Computed values

r²SCAN + SOC + a Boltzmann size-effect model gives Cu3Au-type ScIr₃ (grain-boundary-free, perfectly rough surfaces (p = 0), orientationally averaged) (remark: not checked against measurements; its bulk resistivity comes from a calculation that missed its lab check) a square-wire resistivity at 295 K (5 nm wide) of 42.5 μΩ cm, a square-wire resistivity at 295 K (10 nm wide) of 35.0 μΩ cm, a square-wire resistivity at 295 K (20 nm wide) of 31.3 μΩ cm and a square-wire resistivity at 295 K (50 nm wide) of 29.3 μΩ cm.